Simulation summary

Compound, Space group, Functional, Absorption of a small sphere in water (400 to 700 nm) [μm²/μm³], Absorption of a small sphere in water (700 to 1350 nm) [μm²/μm³]
PdAsS, Pmn2₁, r2SCAN meta-GGA, 14, 8.1